NbMo3N4 (P-6m2), P-6m2 order with 6% unlike pairs / SCAN (remark: doubtful: it includes the strain energy of another functional's geometry) / total energy with respect to the P-6m2 configuration with 12% unlike-atom pairs -0.454 meV per atom
WMoN2 (P3m1, trigonal) / GGA-PBE (remark: doubtful: it includes the strain energy of another functional's geometry) / total energy with respect to the P-6m2 configuration with 12% unlike-atom pairs -1.522 meV per atom
TiMoN2 (P-6m2, hexagonal), P-6m2 ordered phase, 6% dissimilar pairs / DFT-LDA (remark: doubtful: it includes the strain energy of another functional's geometry) / total energy with respect to the P-6m2 configuration with 12% unlike-atom pairs 9.681 meV per atom